First-principles data

In vacancy in the interfacial region between Al2O3 and the As-terminated In0.5Ga0.5As(001) substrate, 5.4 Å into In0.5Ga0.5As from interface 2, lower As-terminated (001) In0.5Ga0.5As against Al2O3, site bonded to 4 As
functional: HSE06
remark: one site in one model
total spin moment in charge state 0: 1 μB
shortest As–As internuclear distance across the vacancy with defect charge q = 0: 3.47 angstrom
peak single-atom spin from Hirshfeld population analysis, on As, in the 0 charge state: 0.28 μB

V_O with NH added near the interface of o-HfO2(100) on a-SiO2, orthorhombic HfO2 side, distance to interface 1 = 0.7 Å
functional: HSE06
remark: one site in one model; the passivant doesn't stay bonded at the defect; its depth differs with its charge
total spin moment in charge state +5: 1 μB
peak single-atom spin from Hirshfeld population analysis, on N, in the +5 charge state: 0.47 μB

O vacancy with added H and OH near the interface of SiO2 on Si(001) (model 3), 0.4 Å from interface 1 on the amorphous SiO2 side
functional: HSE06
remark: one site in one model; its depth differs with its charge
total spin moment in charge state +2: 0.00 μB

interstitial oxygen near the interfaces of SiO2 on the polar basal faces of 4H-SiC, 0.6 Å into the amorphous SiO2 from interface 2, the C face, (000-1), of 4H-SiC against SiO2, bonded to 2 Si at charge 0, bonded to 2 Si at charge -2
functional: HSE06
remark: one site in one model; the defect moves or rebonds away from this site
total spin moment in charge state 0: 0.00 μB
length of the shortest bond formed by the O atom, with Si, charge state 0: 1.591 angstrom
IAO atomic charge of O for the defect in charge state 0: -0.91 e